DFT results

* gallium nitride (GaN), Be interstitial neighboring Fe replacing Ga, charge +2, spin 5/2, about Cs symmetry, nucleus: Ga with 4 N at 1.94 to 1.96 Å, 3.22 Å from the atom with the most spin, mean of 2 alike: PBEsol on HSE06 geometries (remark: the isotropic part lacks core polarization) isotropic hyperfine parameter a(⁶⁹Ga) 8.26 MHz, ⁶⁹Ga anisotropic hyperfine parameter b (A∥ = a + 2b) 1.38 MHz
* α-cristobalite SiO2(101) with 4.9 single silanols per nm², band of the bend of CH bonded to two C and Hf (mixed with the C-C stretch of CH bonded to two C and Hf; the 3rd highest in wavenumber of 5 such; 2 modes per cell) at the reacting site after the step O-Hf(C5H5)(NMe2)(OH)* + H2O → O-Hf(C5H5)(OH)2* + HNMe2 (earlier: HfCp(NMe2)3 binds at O-H and loses NMe2 as HNMe2, then H2O replaces the grafted group's NMe2 with OH, releasing HNMe2), 1.6 nm² cell: r2SCAN+rVV10 (remark: the product may have lower forms) weight of the assigned motion in the band 59 %
* clean Ge(111)-(2×2) adatom reconstruction, reaction AsH2C(CH3)3(g) → AsHC(CH3)3* + H* (dissociative adsorption; AsHC(CH3)3 goes to the Ge rest atom and H to the Ge adatom) at an adatom and the nearest rest atom (bare Ge and bare Ge), A = 1.66 nm² per surface cell: RPBE//r2SCAN+rVV10 (remark: not checked against measurements) adsorption energy before reaction (negative if bound) 0.42 eV, overall reaction energy, from the separated reactants to the product -0.16 eV
* aluminum nitride (AlN), Y replacing Al neighboring Si replacing Al, charge +1, atom: N with 1 Si at 1.73 Å, 2 Al at 1.90 to 1.92 Å and 1 Y at 2.20 Å, 1.7 Å from the defect: r2SCAN N Bader charge q (ground state) -2.28 e, Δq_Bader(N) relative to the pristine bulk 0.12 e
* magnesium oxide (MgO), Os replacing Mg, charge +1, spin 1/2, about D4h symmetry, nucleus: O with 6 Mg at 2.07 to 2.11 Å, 4.69 Å from the atom with the most spin, mean of 8 alike: r2SCAN on HSE06 geometries electric quadrupole interaction constant eQV_zz/h of O-17 -0.13 MHz, atomic spin population (Voronoi partitioning) 0.001 electrons
* non-passivated (11-20) surface of 4H-SiC, surface Si atom (bonded to 3 C, and to C of the adsorbate; 0.1 Å below the adsorbate-free surface's top heavy atom) beside intact adsorbed acetylacetone (enol), adsorption density 0.93 nm⁻²: r2SCAN on r2SCAN+rVV10 geometries (remark: at best metastable, as a reacted form is lower) ground-state q_Bader(Si) 2.73 e, atoms-in-molecules (AIM) charge on Si with the core vacancy present and its charge counted 1.74 e
* second transition state in the aqueous cleavage of the Si-O bond of Si(CH3)(OH)2-OSi(OH)3 (a cluster model of a low-k organosilicate) by HF with HCl, 3 further explicit waters, etchant at 1 mol/L, its parts already together, associative path; at this point: H transfer: B3LYP-D4/C-PCM length of the Si–O bond to the leaving group 1.839 angstrom, magnitude of the imaginary frequency ν‡ 192 cm⁻¹
* hydroxylated wurtzite ZnO(10-10), with 3.0 terminal OH, 3.0 bridging OH and 3.0 H2O per nm², reaction O-H* + Ti(OiPr)4 → O-Ti(OiPr)3* + iPrOH (first ligand exchange), 1.34 nm² cell: HSE06-D3(BJ)//r2SCAN+rVV10 (remark: r2SCAN+rVV10 missed its lab check on barriers; crowded by its periodic images) activation barrier relative to the adsorbed state 0.28 eV, apparent barrier referenced to separated reactants -1.23 eV
* clean bixbyite In2O3(111) surface, Cl atom (in Cl3Zr; bonded to Zr) of reacted ZrCl4 (split into Cl3Zr (on In and O) and Cl (on In)), adsorption density 0.56 nm⁻²: r2SCAN on r2SCAN+rVV10 geometries (remark: other products may be lower) ground-state q_Bader(Cl) -0.59 e, atoms-in-molecules (AIM) charge on Cl with the core vacancy present and its charge counted 0.10 e, number of electrons gained by the adsorbate on core-hole formation from Bader analysis, which overestimates the charge transfer 0.28
* amorphous indium-gallium oxide (1:2 In:Ga), O atom (neighbours Ga at 1.85 Å (which has 4 O), Ga at 1.90 Å (3 O), Ga at 1.93 Å (4 O); 2.2 Å from the defect) at an O vacancy (charge 0; the missing O was bonded to 4 Ga; nearest metals Ga at 1.8 Å, Ga at 2.1 Å, Ga at 2.3 Å, Ga at 2.3 Å and Ga at 3.2 Å), broadening width 1 eV, energies corrected to reproduce the experimental peak in ZnO: r2SCAN with half a core hole (remark: such values missed their lab check; a learned potential made the glass) E_onset (O K-edge, σ = 0.25 Mb) 532.80 eV, O K-edge XAS intensity-weighted average energy (IWAE, 528–548 eV) 539.11 eV, energy position of peak 1 of 2 in the O K-edge X-ray absorption near-edge structure 535.4 eV, energy position of oxygen K-edge XANES peak 2 of 2 541.5 eV
* rhodium silicide (RhSi) in Pnma, orthorhombic, Au replacing Rh: r2SCAN (remark: not checked against measurements) solution energy of Au relative to bulk Au and bulk Rh 1.78 eV
* V_O near the Al2O3/Si(001) interface, 0.5 Angstrom into the amorphous Al2O3 layer from interface 2, the lower Si(001) surface facing Al2O3, site bonded to 1 Al + 1 Si: TASK (remark: one site in one model; one charge is only metastable; includes a wider rearrangement of the stack; the same calculation in HSE06 missed its lab check) energy of the +1/0 charge transition level above the valence-band maximum of silicon -1.45 eV
* TiN(100) surface without adsorbates, one impact of a neutral 35 eV Ar atom, perpendicular incidence, nominal impact point 0.1 Å from the midpoint of the top layer's widest interatomic gap, incidence axis 1.40 and 1.58 Å from N atoms in that layer, Ts = 0 K, depth zero at the host's topmost atom and increasing into the bulk: r2SCAN molecular dynamics (remark: one trajectory, not a mean) projectile depth at 1 fs -3.82 angstrom, projectile depth at 6 fs -3.17 angstrom, projectile depth at 11 fs -2.52 angstrom, projectile depth at 16.1 fs -1.87 angstrom, projectile depth at 21.4 fs -1.23 angstrom, projectile depth at 26.5 fs -0.73 angstrom
* amorphous In-Zn oxide (In:Zn = 5:1), O atom (bonded to 4 In; 3.69 Å from the defect) at an O vacancy holding one H (charge +1; as H on metal; the missing O was bonded to 3 In and 1 Zn; nearest metals In at 1.8 Å, In at 2.0 Å, Zn at 2.2 Å, In at 2.4 Å and In at 3.4 Å): r2SCAN (remark: not checked against measurements; a learned potential made the glass; includes a lasting rearrangement of the glass; without the cell's charged background, about 0.2 eV higher per unit of positive charge; with the core hole its sign may differ) initial-state O 1s core-level binding energy shift relative to the O average in the defect-free film 0.17 eV, O 1s binding energy shift without final-state effects, relative to the same atom in the absence of the defect -0.01 eV
* strontium oxide (SrO) in Fm-3m, cubic, cleavage along the (210) plane, cleaved between atomic layers 1.15 Å apart, each surface terminated by both Sr and O: PBEsol on rescaled r2SCAN geometries (remark: not checked against measurements; may depend on the slab's thickness) Griffith work of fracture after relaxation in a 1×1 in-plane cell (both fracture surfaces together) 1.829 J/m2
* monoclinic hafnium oxide, N interstitial neighboring Ti replacing Hf, total magnetic moment 0 μB for q = +1 and 1 μB for q = 0, metastable configuration at q = +1: HISS (remark: a lower electronic state was found; one charge is never the lowest (negative U); the host also self-traps holes; such values missed their lab check) vertical optical emission energy, defect to valence band, charge 0 before capture 0.72 eV, E_abs for hole photoemission to the valence band from q = +1 (vertical) 3.54 eV